Simulation summary

According to GFN1-xTB (tight binding), monoclinic GeN4Si2 (Pm) (biaxially strained by +2.4% in the (100) plane, cell otherwise fixed) has an electron effective mass of 0.83 m_e. At the SCAN level, rhombohedral AlInO6ScY (R3) shows an electron effective mass of 0.46 m_e. According to DFT-LDA, tetragonal ZrTiO4 (zirconium titanate) (I-4m2) (+1% (001) biaxial strain) has an electron effective mass of 0.68 m_e. According to revPBE, Sr2ScNbO6 (Amm2) has an electron effective mass of 1.18 m_e. According to DFT-LDA, rhombohedral GaIn3S2Se2 (R3m) (-1% (0001) biaxial strain) has an electron effective mass of 0.10 m_e. According to GFN1-xTB (tight binding), an ultrathin sheet of tungsten molybdenum sulfide WMoS4 has an electron effective mass of 0.49 m_e. At the vdW-DF level, monoclinic Mo3S3Te5W (Pm) (pressurized to 1 GPa) shows an electron effective mass of 0.77 m_e. According to DFT (PBE), BeCd2S2Se (P3m1) has an electron effective mass of 0.16 m_e. At the DFT (PBEsol) level, SnSi4C5 (Imm2) (+0.5% biaxial strain in the (001) plane) (remark: doubtful) shows an electron effective mass of 0.29 m_e. According to r2SCAN meta-GGA, InGaAl3As5 (R3m) has an electron effective mass of 0.08 m_e. According to DFT (PBEsol), Ag2In2GeS6 (Cc) has an electron effective mass of 0.18 m_e. According to DFT (PBEsol), rhombohedral C7Si6Ti (R3m) (+0.75% (0001) biaxial strain) has an electron effective mass of 1.05 m_e. At the TPSS level, cubic cesium barium iodide CsBaI3 (Pm-3m) shows an electron effective mass of 0.40 m_e. At the DFT (PBE) level, monoclinic Mn2O4S (P2/c) (remark: doubtful) shows an electron effective mass of 5.90 m_e. According to DFT (PBEsol), trigonal yttrium oxyfluoride (+2.4% (0001) biaxial strain) (remark: doubtful: the result may have an error that comes from the set-up or the analysis) has an electron effective mass of 1.32 m_e. According to DFT-LDA, monoclinic magnesium cadmium oxide Mg3CdO4 (P2/m) has an electron effective mass of 0.25 m_e. According to r2SCAN+D3(BJ), tetragonal sodium vanadium nitride Na3V6N11 (P4bm) (+3.6% (100) biaxial strain) has an electron effective mass of 1.85 m_e. According to DFT (PBEsol), tetragonal PTO (P4mm) (-1.6% (110) biaxial strain) (remark: doubtful) has an electron effective mass of 0.75 m_e. According to DFT (PBE), rhombohedral Mg5S3Se2 (R3m) has an electron effective mass of 0.23 m_e. At the r2SCAN+D3(BJ)-ATM level, orthorhombic potassium lithium gold sulfide KLiAu2S2 (Amm2) shows an electron effective mass of 0.43 m_e. According to DFT-LDA, Mo4S3Se3Te2 (Pm) (remark: doubtful) has an electron effective mass of 0.54 m_e. At the GLLB-SC level, monoclinic AlGaHfMoO8 (Cm) (+2.4% (010) biaxial strain) (remark: doubtful) shows an electron effective mass of 2.11 m_e. According to PBE+D3(BJ), trigonal In4SSe3 (P3m1) has an electron effective mass of 0.09 m_e. According to DFT (PBE), rhombohedral Li16N8OTa2 (R-3) (-0.75% (0001) biaxial strain) has an electron effective mass of 0.80 m_e.